{"formula": "amorphous oxide of Ga and Zn in the atomic ratio 1:5", "case": "Ga atom (neighbours O at 1.88, 1.88 and 1.91 Å; H at 2.15 Å; nearest metal Zn at 2.86 Å; 1.57 Å from the defect) with the most spin in its sphere at an O vacancy holding one H (charge 0; as H on metal; the missing O was bonded to 1 Ga and 2 Zn; nearest metals Ga at 1.6 Å, Zn at 1.9 Å, Zn at 1.9 Å, Zn at 2.9 Å and Ga at 3.2 Å)", "xc": "DFT (r2SCAN)", "remark": "not checked against measurements; a learned potential made the glass; it may ionize in a larger cell; this method's Ga and In couplings were 30 to 70% too small in two measured radicals; the isotropic part lacks core polarization; this form is never the stable one in HSE06", "isotropic ⁶⁹Ga hyperfine coupling [MHz]": 1742, "principal ⁶⁹Ga hyperfine value (smallest in size) [MHz]": 1692, "principal ⁶⁹Ga hyperfine value (middle in size) [MHz]": 1695, "principal ⁶⁹Ga hyperfine value (largest in size) [MHz]": 1837}